DFT results

Task: estimate the r²SCAN result for the (103) surface of Sc2IrGa (P4/mmm).
Answer: work function 3.71 eV

Task: estimate the r²SCAN result for the (01-12) surface of ZrTa2C3 (P-3m1).
Answer: work function 3.36 eV

Task: estimate the r²SCAN result for Co₅Si₂B(112) (I4/mcm).
Answer: work function 4.67 eV

Task: estimate the GGA-PBEsol result for Ga₄RhNi₃(111) (P4/mmm) (no spin).
Answer: work function 4.77 eV

Task: estimate the r²SCAN result for Pt₇Ba₃B₂(0001) (R-3m).
Answer: work function 2.31 eV

Q: What does r²SCAN give for SnRu(201) (P2₁3)?
A: The work function is 4.62 eV.

Q: What does r²SCAN give for the (110) surface of Y2S (P4/nmm)?
A: The work function is 2.92 eV.

Q: What does r²SCAN give for the (021) surface of YSc4O (Cmcm)?
A: The work function is 3.05 eV.

Task: estimate the r2SCAN+rVV10 result for Rh₂Ba₈H(100) (C2/m).
Answer: work function 2.45 eV

Q: What does r²SCAN give for In₅CdMg₂(041) (Pbam)?
A: The work function is 3.88 eV.

Task: estimate the r²SCAN result for Al₆Fe₅(100) (Immm).
Answer: work function 4.47 eV

Q: What does r²SCAN give for hafnium(III) nitride(10-12) (P6₃/mmc)?
A: The work function is 3.58 eV.
When HfN (Fm-3m) is measured, the work function is 3.7 eV.

Task: estimate the r2SCAN+rVV10 result for Bi₂SrLi₂(110) (P4/nmm).
Answer: work function 3.93 eV

Q: What does r²SCAN give for NbTa(111) (Cmmm)?
A: The work function is 4.70 eV.

Task: estimate the r2SCAN+rVV10 result for ZnBe₃Ta₂(01-15) (R-3m).
Answer: work function 4.37 eV

Q: What does r²SCAN give for the (001) surface of La3ZnSi3 (Cmcm)?
A: The work function is 3.01 eV.

Q: What does r²SCAN give for Y₅Ge₃C(0001) (P6₃/mcm)?
A: The work function is 2.48 eV.

Q: What does r²SCAN give for the (100) surface of Gd2Co3Ga9 (Cmcm)?
A: The work function is 3.92 eV.

Q: What does r2SCAN+rVV10 give for the (331) surface of LiSn (Fd-3m)?
A: The work function is 3.73 eV.

Task: estimate the r²SCAN result for Nb₃Si₂(111) (P4/mbm).
Answer: work function 4.37 eV

Task: estimate the r2SCAN+rVV10 result for the (112) surface of NdZnBi2 (P4/nmm).
Answer: work function 4.12 eV

Task: estimate the r2SCAN+rVV10 result for Sn₃NaSe₄(105) (I4/mmm).
Answer: work function 4.50 eV

Task: estimate the r²SCAN result for the (104) surface of LaMn2Ge2 (I4/mmm).
Answer: work function 3.59 eV

Q: What does r²SCAN give for NiFe₂(111) (Cmcm)?
A: The work function is 4.32 eV.